With r²SCAN+rVV10, we obtain for Sr₃Cu intermetallic (Cmcm) a formation energy from the elements of 0.0 eV per atom.
Calculations on Ti₄CSb₂P (P3̄m1) with DFT-r2SCAN yield a calculated energy band gap of 0.0 eV.
With DFT-r2SCAN, we obtain for the lithium palladium chromium oxide Li₄PdCrO₆ (C2) an electron DOS mass mde of 8.6 mₑ, an effective density of states for electrons at room temperature of 6.4e+20 per cm³, an energy of the next same-spin conduction band above the lowest conduction band of 1.20 eV, an energy of the opposite-spin conduction band minimum above the CBM of 1.13 eV, an effective hole mass of 6.4 mₑ and a m*_DOS,h of 8.2 mₑ.
With DFT-r2SCAN, we obtain for the lanthanum tin fluoride LaSnF₇ (P2₁) an electron effective mass of 0.98 mₑ.
With DFT-r2SCAN, we obtain for the yttrium nickel arsenide YNi₂As₂ (P4/nmm) a C11 of 189 GPa, a C12 of 97.4 GPa, a C13 of 108 GPa, a C33 of 204 GPa, a C44 of 58.9 GPa and a C66 of 40.6 GPa.
Calculations on ScIrH3 (Cmcm) with DFT-r2SCAN yield a mean Sc Bader volume of 9.8 Å^3, a mean Ir Bader volume of 19.7 Å^3 and a mean H Bader volume of 4.9 Å^3.
Calculations on TaNbAl₆ intermetallic (P4/mmm) with DFT-r2SCAN yield a principal EFG component Vzz at the Ta site of -23.0 ×10²¹ V/m², a η of the EFG at Ta of 0.00, a magnitude of CQ(Ta) of 1760 MHz, a highest ν_NQR(Ta) of 377 MHz, a principal EFG component Vzz at the Nb site of -8.76 ×10²¹ V/m² and a η of the EFG at Nb of 0.00.
With DFT-r2SCAN, we obtain for TiPd₂Au₃ intermetallic (P2₁/m) a mean ε2 over 800–2500 nm (interband only, no Drude term) of 42.
Calculations on the potassium lanthanum cerium selenide K₃LaCe₂Se₆ (C2/m) with r²SCAN+rVV10 yield an electron effective mass of 18.00 mₑ.
Calculations on Cs2TiI6 (Fm-3m) with r²SCAN+rVV10 yield a bulk-to-shear modulus ratio of 1.88, a longitudinal speed of sound of 2.25 km/s, a shear wave velocity of 1.25 km/s, an average speed of sound of 1.40 km/s, a Debye temp. of 120 K and a κL,min of 0.22 W/(m·K).
Calculations on the thallium plutonium chloride TlPuCl₅ (C2/c) with r²SCAN+U yield a volume of 34 Å³ per atom.
Calculations on Ba2Pd6GaB (R-3m) with DFT-r2SCAN yield a mean ε2 over 800–2500 nm (interband only, no Drude term) of 25.
Calculations on the potassium tin iodide KSn₂I₅ (I4/mcm) with r²SCAN+rVV10 yield a volume of 38 Å³ per atom.
With DFT-r2SCAN, we obtain for La₂AgZn₂ intermetallic (P4/mbm) a real part of the dielectric constant at a wavelength of 633 nm of -11 and an imaginary part of the dielectric function at 633 nm of 18.
Calculations on HfZrRu (I4mm) with DFT-r2SCAN yield a bare intraband plasma frequency ħω_p of 4.45 eV, a minimum unscreened ħω_p over polarizations of 3.09 eV, an energy of the lowest plasmon mode of 13.28 eV, a solar absorptivity of the opaque material of 44 %, a visible light transmission (VLT) through a 10 nm film of 18 % and a spectral width of the indefinite-permittivity range of 0.00 eV.
With DFT-r2SCAN, we obtain for YbPt intermetallic (Pnma) a magnetic moment of 0.0 μB/atom.